Calculated properties

| compound | space group | system | method | remark | result |
|---|---|---|---|---|---|
| amorphous HfO2 film surface with an areal OH density of 6.7/nm² | - | reaction O-H* + SiMe2(NMe2)2 → O-SiMe2(NMe2)* + HNMe2 (SiMe2(NMe2)2 = bis(dimethylamino)dimethylsilane), 1.19 nm² supercell, gas pressure 10 Pa | transition-state theory on optB88-vdW//r2SCAN+rVV10 | not checked against measurements; one patch of a glass that a learned potential made; other bonds change too | E_A (Arrhenius) for volatile product desorption at 250 °C 0.54 eV; log10 of the desorption rate constant of the gaseous product in s⁻¹ at 250 °C 11.5 |
| an O vacancy with added NH near the interface of amorphous HfO2 on amorphous InGaZn4O7 | - | 0.6 Å into the amorphous InGaZn4O7 from interface 1 | DFT-HSE06 | one site in one model; the passivant doesn't stay bonded at the defect; this method missed its lab check | isotropic N-14 hyperfine coupling constant of the atom with the largest spin density, charge state +3 34.9 MHz |
| ZnO | P63mc, No. 186 | (0001) intrinsic stacking fault with ...ABABCBCB... stacking, ε_zz = −3% (z ∥ plane normal), enthalpy at the corresponding fixed σ_zz | DFT-r2SCAN | not checked against measurements | fault energy per unit area 43.8 mJ/m² |
| Rh | Fm-3m, No. 225 | random distribution of interstitial boron, c = 5.8/100 per lattice site | DFT-PBEsol | - | shortest B–B distance 2.76 Å; shortest B–Rh distance 1.97 Å; shortest Rh–Rh distance 2.53 Å |
| gas-phase dissociative electron attachment e⁻ + SiMe3(nBu) → SiMe3⁻ + nBu | - | - | PBE0-D3(BJ)//ωB97X-D3(BJ) | not checked against measurements | thermochemical threshold E_th(0 K) 2.91 eV |
| tetragonal (P42/nmc) ZrO2 with Al on 9.38% of the cation sites and V on 9.38% of the cation sites | - | stress-free, one quasi-random Zr26Al3V3O64 cell | DFT-HSE06 | the same calculation in r2SCAN+rVV10 missed its lab check; the tetragonal cell is distorted, and is tetragonal only on average; the cell is held, and may deform if free; linear only in small fields | average clamped static dielectric constant 32.2; lowest principal static κ at fixed strain 19.8; intermediate principal value of the clamped static dielectric tensor 35.9; largest principal static relative permittivity ε^S 41.0 |
| rutile TiO2 with 2 Ca for Ti and 2 O vacancies in 8 formula units | - | lowest arrangement found, stress-free, space group Ima2 | r2SCAN+rVV10 | not checked against measurements; the rutile cell is probably only metastable; the rutile cell is partly reconstructed | O-projected weight of the valence band edge 0.98; fraction of Ti character at the bottom of the conduction band 0.91; fraction of O character at the bottom of the conduction band 0.08 |
| Ga0.75Sc0.25N (wurtzite), B content 2.08% of cation sites | - | zero stress, single Ga35Sc12BN48 SQS, homogeneous polarization switching via the nonpolar h-BN-like phase | HSE06 on r2SCAN+rVV10 geometries | not checked against measurements | polarization switching barrier 268.0 meV per formula unit |